When Zn₂SnO₄ (P₄₁₂₂):Ce_Sn 12.5%, 1.5×10²¹ cm⁻³ (periodic charge-neutral doping, pristine r2SCAN lattice constants, SOC not included) is calculated with r2SCAN (remark: not checked against measurements), the mean energy of the lowest Ce f level in the conduction band (above the valence band edge) is 2.24 eV, the bottom of the lowest Ce f level in the conduction band (above the valence band edge) is 2.23 eV, the top of the lowest Ce f level in the conduction band (above the valence band edge) is 2.24 eV, the filling of the lowest Ce f level in the conduction band is 0.0 % and the share on Ce of the lowest Ce f level in the conduction band is 99 %.